Calculated properties

AlClF2 on the Al/Ru-terminated (110) surface of RuAl | rev-vdW-DF2 (remark: some starts fell apart, so it may be short-lived) | shortest bond from adsorbate Al to surface Ru 2.53 Å | shortest bond from adsorbate Al to surface Al 2.77 Å | shortest bond from adsorbate Cl to surface Ru 2.52 Å | shortest bond from adsorbate F to surface Al 1.95 Å | Al-Cl bond length within the adsorbate 2.25 Å | longest Al-F bond length within the adsorbate 1.81 Å
Si(100)-(2×1), with one Br on each dimer atom, etch step (*Si)2SiBr2 + H2O(g) → (*Si)SiBr2(OH) + *SiH (H2O breaking the Si-Si back bond; once the site has reacted with 1 Br2), 1.18 nm² cell | transition-state theory on RPBE//r²SCAN+rVV10 (remark: r2SCAN+rVV10 missed its lab check on barriers; includes the strain of a crowded layer; one ligand starts as a bridge to another atom; other bonds change too) | log10 of the rate of crossing the barrier in s⁻¹ (from the gas at 1 Torr, per free site, 25 °C) -15.4 | log10 of the rate of crossing the barrier in s⁻¹ (from the gas at 1 Torr, per free site, 250 °C) -8.4 | log10 of the rate of crossing the barrier in s⁻¹ (from the gas at 1 Torr, per free site, 600 °C) -4.5
gallium(III) nitride, calcium–germanium defect pair (CaGa–GeGa), ground-state configuration in each charge state | HSE06 hybrid DFT (remark: not checked against measurements) | change in formation energy at a hydrostatic volume change of -1.5% (charge +1, Fermi level at the valence band top) 190 meV | change in formation energy at a hydrostatic volume change of +1.5% (charge +1, Fermi level at the valence band top) -187 meV | change in formation energy at -2% biaxial strain in the (001) plane (charge +1, Fermi level at the valence band top) 460 meV | change in formation energy at +2% biaxial strain in the (001) plane (charge +1, Fermi level at the valence band top) -358 meV | change in formation energy at -1% strain under uniaxial stress along [100] in the most favourable orientation (charge +1, Fermi level at the valence band top) 110 meV | change in formation energy at +1% strain under uniaxial stress along [100] in the most favourable orientation (charge +1, Fermi level at the valence band top) -52 meV
bare TiN(100) surface, surface Ti atom (bonded to 5 N, and to Si of the adsorbate; 0.1 Å below the adsorbate-free surface's top heavy atom) beside intact adsorbed SiCl2, surface concentration Γ = 0.86 nm⁻² | r²SCAN on r²SCAN+rVV10 geometries | Bader charge of Ti (ground state) 1.74 e | Bader charge of Ti (with the core hole, counting its charge) 1.36 e
H_i in the interface region of HfO2 on In-terminated InAs(001), 7.1 Å into the InAs from interface 2, the lower cation-terminated (001) face of InAs against HfO2, bonded to 1 As at charge +1, bonded to 1 In at charge -1 | TASK (remark: one site in one model; one charge is only metastable; its depth differs with its charge; the same calculation in HSE06 missed its lab check) | transition level above valence band of InAs (+1/0) 1.36 eV | transition level above valence band of InAs (+1/-1) 0.79 eV
amorphous In-Zn oxide (In:Zn = 2:1), O atom (bonded to 3 In; to 2 In and 1 Zn without the defect; 2.02 Å from the defect) at interstitial H (charge +1; as a hydroxyl; nearest metals In at 2.6 Å, Zn at 2.6 Å, In at 2.7 Å, In at 2.7 Å and In at 3.0 Å) | LAK on r²SCAN geometries (remark: such values missed their lab check; a learned potential made the glass; includes a lasting rearrangement of the glass) | quadrupole coupling C_Q of ¹⁷O 3.23 MHz
clean W(110), band of the antisymmetric W-C stretch of C bonded to O, Ru and three W (one mode per cell) at the reacting site after the step Ru(dmbd)(CO)3 → Ru(dmbd)(CO)2* + CO* (dmbd = 2,3-dimethylbutadiene), cell covering 1.1 square nanometres | r²SCAN+rVV10 (remark: not checked against measurements; the product may have lower forms) | infrared intensity (per cell, field normal to the surface) 1.1 km/mol
wurtzite cadmium(II) sulfide, potassium replacing cadmium (KCd), μi = μi(pure element) for every species | r²SCAN+rVV10 with HSE06 band edges (remark: not converged with the cell's size; not checked against measurements) | formation energy with Fermi level in mid gap 0.71 eV | most stable charge with Fermi level in mid gap -1 e
α-Al2O3 (R-3c), Nb on Al's site, net spin 1 μB at charge +1 and 2 μB at charge 0 | HISS (remark: such values missed their lab check) | vertical emission energy if radiative (electron capture at charge +1) 2.94 eV | vertical photoionization energy (electron release from charge 0) 5.42 eV | vertical emission energy if radiative (hole capture at charge 0) 4.02 eV | vertical photoionization energy (hole release from charge +1) 6.51 eV
amorphous In-Ga oxide (In:Ga = 2:1), O atom (bonded to 3 In; 2.75 Å from the defect) at an O vacancy (charge +2; the missing O was bonded to 4 In; nearest metals In at 2.2 Å, In at 2.3 Å, In at 2.3 Å, In at 2.5 Å and In at 3.6 Å) | LAK on r²SCAN geometries (remark: such values missed their lab check; a learned potential made the glass) | quadrupole coupling C_Q of ¹⁷O 3.97 MHz
wurtzite GaN with Mg on 12.5% of the cation sites and W on 4.17% of the cation sites, stress-free, one quasi-random Ga40Mg6W2N48 cell, single domain | r²SCAN+rVV10 (remark: this method missed its lab check) | piezoelectric constant d33 4.1 pm/V | piezoelectric constant d31 -1.8 pm/V | piezoelectric constant d15 -3.1 pm/V | piezoelectric constant d33,f of a clamped film (along c) 2.97 pm/V
an extra Co atom in silicon-rich hydrogenated amorphous silicon nitride (SiN:H) with 13% H, charge +2, mean over cells' lowest sites | r2SCAN meta-GGA (remark: this method missed its lab check; the glass is a bond-switching model; charge or spin leaves the guest in some cells) | distance from Co to its nearest atom 1.68 Å
wurtzite AlN (P63mc), Mg on Al's site next to Si on Al's site, charge +1, C1 symmetry, atom: the defect's Si, with 4 N as neighbours | RPBE at r²SCAN's lattice | single-atom (Einstein) wavenumber (stiffest axis, with all other atoms held) 578 cm-1
clean Ru(0001), ordered monolayer of the alcohol C10H5F17O (R-OH → RO* + ½ H2, R = 1H,1H,2H,2H-perfluorodecyl), grafting density 2.27 molecules/nm², 1 per simulation cell | rev-vdW-DF2 (remark: this kind of calculation missed its lab check; such tilts were far too large) | tilt of the tails from the surface normal 54 degrees
amorphous Ga-Zn oxide (Ga:Zn = 1:2), Ga atom (neighbours O at 1.86, 1.87, 1.87 and 1.92 Å; nearest metal Zn at 2.83 Å), defect-free, quenched sample 4 | HSE06 ΔSCF on r²SCAN geometries (remark: not checked against measurements; a learned potential made the glass) | core-level Ga 2p binding-energy shift (relative to its element's mean in the defect-free film) 0.48 eV
PtAl2 (Fm-3m), free-standing 0.83 nm thick (110) film, 4 atomic layers | r2SCAN meta-GGA | relaxed interlayer spacing (layers 1 and 2 from the top) 1.987 Å | relaxed interlayer spacing (layers 2 and 3 from the top) 2.069 Å | relaxed interlayer spacing (layers 3 and 4 from the top) 1.987 Å